First-principles data

Hf2TiTa2OsAu2 (space group Pmma)
functional: GGA-PBEsol
net moment: 0.00 μB/atom